Computed values

Q: What does r2SCAN+rVV10 give for BiSe2 (P-3m1)?
A: The ρ is 7.61 g/cc, the decomposition energy (negative if stable) is 185 meV per atom, the cohesion energy is 2.83 eV atom⁻¹ and the electronic DOS g(EF) is 0.67 per eV per atom.

Task: estimate the r2SCAN+rVV10 result for ThSe (Fm-3m).
Answer: ρ 9.95 g/cc, cohesion energy 6.27 eV atom⁻¹ and electronic DOS g(EF) 0.71 per eV per atom
As measured, it has a density of 10.16 g/cm³ (NaCl type, X-ray density, X-ray diffraction).

Task: estimate the r2SCAN meta-GGA result for CaAl2SiO6 (P2_1/c, no. 14).
Answer: ρ 3.44 g/cc, decomposition energy (negative if stable) 24 meV per atom and cohesion energy 6.39 eV atom⁻¹
Measurements on CaAl2SiO6 (diopside type, C2/c) find a density of 3.435 g/cm³ (298 K, X-ray).

Q: What does r2SCAN+D4 give for Ge4Te3S (R3m)?
A: The ρ is 5.46 g/cc and the decomposition energy (negative if stable) is 67 meV per atom.